Calculated properties

P63/mmc WSe2(0001) on C2/m Al2O3(100) / r2SCAN+rVV10 / work of separation 0.40 J/m² / shortest distance across 3.24 Å / interface dipole -0.11 eV
Pnma YScO3(110) on P63/mmc MoS2(0001) / r2SCAN+rVV10 with HSE06 band edges / valence offset (film less substrate) -0.59 eV / conduction offset (film less substrate) 4.26 eV
Pmmn Cu3Al(100)/P-3m1 MgBe2N2(0001) stack / r2SCAN+rVV10 (remark: this method failed a lab check: work of separation) / work of separation 0.75 J/m²
F-43m BeSe(100)/P3_121 Te(10-10) stack / r2SCAN+rVV10 / work of separation 0.34 J/m² / shortest distance across 2.51 Å / interface dipole 0.99 eV
Cl interstitial at the Er3Si5(11-21)/Si(001) interface, 1.69 × 10¹⁴ atoms per square centimeter / DFT (r2SCAN) (remark: another sort of site lies lower; a nearly equal site gives another shift; a lone dopant may differ; an idealized interface; this method failed its lab check) / energy relative to the main interface site (as an interstitial, in the interior of Si) 3.91 eV / energy relative to the main interface site (as an interstitial, in the interface) 0.00 eV / energy relative to the main interface site (as an interstitial, in the interior of Er3Si5) 2.00 eV / energy relative to the main interface site (in place of Si, in the interior of Er3Si5) 0.54 eV
Hf dissolved in Co (hcp) at 600 K / DFT (r2SCAN) / free energy of segregation to grain boundaries -0.481 eV / segregation energy at the deepest site -0.640 eV / volume added per dissolved atom 9.970 Å³
LaGa2 on ZnS(001) / DFT (r2SCAN) / interface energy -0.78 J/m²
Ag(111) on C-ended MoC(0001) (tungsten carbide structure) / r2SCAN+rVV10 / work of separation 2.87 J/m² / work of adhesion (at most twice the metal's surface energy) 2.48 J/m² / contact angle 0 degrees / spacing 1.68 Å
Fd-3m Lu2Ti2O7(110) on Fm-3m AgCl(110) / r2SCAN+rVV10 / work of separation 0.78 J/m² / shortest distance across 2.27 Å / interface dipole -1.80 eV
I4/mmm Y2BiO2(101)/C2/c Ta2O5(100) stack / r2SCAN+rVV10 / shortest distance across 1.88 Å / interface dipole -2.38 eV
P-4m2 InGaSb2(100) [zincblende (110)]/R3m InSe(0001) stack / r2SCAN+rVV10 / work of separation 0.19 J/m² / shortest distance across 3.53 Å / interface dipole -0.06 eV
Zr(10-10)/monolayer antimonene contact / r2SCAN+rVV10 with HSE06 band edges (remark: the sheet didn't stay whole; this method failed a lab check: a barrier's change between two contacts, against spectra) / electron barrier 1.215 eV / hole barrier 0.254 eV
film of ErPt3 on ZnO(0001) / r2SCAN with HSE06 band edges (remark: this method failed its lab check; 4f levels left out) / electron barrier -0.47 eV / hole barrier 2.97 eV
F-43m InAs(110) with a Pm-3m YMg(110) overlayer / r2SCAN+rVV10 with HSE06 band edges (remark: this method failed a lab check: a barrier's change between two metals on one substrate) / electron barrier -0.58 eV / hole barrier 0.87 eV
junction between In0.4375Ga0.5625As0.6875Sb0.3125 and Al0.4375Ga0.5625As0.0625Sb0.9375 on InAs(001) / HSE06+SOC / electron barrier from the first layer into the second 0.972 eV / hole barrier from the first layer into the second -0.040 eV / computed first layer's gap 0.200 eV / computed second layer's gap 1.132 eV
Pbca HfO2(010) with a Cmcm HfSi2(010) overlayer / r2SCAN+rVV10 with HSE06 band edges (remark: this method failed a lab check: a barrier's change between two metals on one substrate) / electron barrier 1.54 eV / hole barrier 4.47 eV
P6/mmm TaB2(0001)/P2_13 ZrOS(110) stack / r2SCAN+rVV10 (remark: this method failed a lab check: work of separation) / work of separation 2.27 J/m²
R-3c Ga2O3(01-12) on P21 HfZrO4(001) [ferroelectric hafnia (100)] / r2SCAN+rVV10 / work of separation 2.43 J/m² / shortest distance across 1.91 Å / interface dipole -0.26 eV
Pm-3n V3Si(110)/F-43m AlAs(110) stack / r2SCAN+rVV10 (remark: this method failed a lab check: work of separation) / work of separation 3.17 J/m²
Fe(110) on top of C(001) (diamond structure) / r2SCAN+rVV10 / spacing 1.62 Å
P-4m2 Ga2AsP(112) [zincblende (110)] grown on P-4m2 AlInP2(112) [zincblende (110)], lattice match 2 / r2SCAN+rVV10 (remark: not checked against measurements) / valence offset (film less substrate) 0.41 eV / conduction offset (film less substrate) -0.01 eV
film of Ti3SiC2 on Si(111) / DFT (r2SCAN) / interface energy 0.90 J/m²
film of LaPd5 on Ge(110) / DFT (r2SCAN) / interface energy -0.65 J/m²
crystalline Ta3WC4 on amorphous ZrO2 with 4.5 O/nm² between them / DFT (r2SCAN) (remark: a learned potential made the glass) / work function of the parted electrode 6.727 eV